DFT results

| formula | case | functional | remark | Bader charge of the reacting Si atom at the transition state [e] | Bader charge of the reacting Hf atom at the transition state [e] |
|---|---|---|---|---|---|
| amorphous SiO2 with 4.1 OH per nm² | reaction O-[C5H13O2Si]* + Hf(OtBu)4 → O-Hf(OtBu)3* + [C5H13O2Si]OtBu (Hf(OtBu)4 = tetrakis(tert-butoxo)hafnium) at a full inhibitor layer of trimethoxy(propyl)silane (bound by Si(nPr)(OMe)3 + H* → SiC5H13O2* + CH4O; 2.8 per nm²), less one molecule per cell,, 1.45 nm² cell | r²SCAN+rVV10 | an unconfirmed saddle; one patch of a glass that a learned potential made; the slab has a lower form | 3.15 | 2.69 |